Computed values

Task: estimate the HSE06+D3 result for MgCaP2Te3Se3 (P1, #1).
Answer: ΔH_mix relative to CaMgP2Se6 (R3) and CaMgP2Te6 (R3) 7.951 meV per atom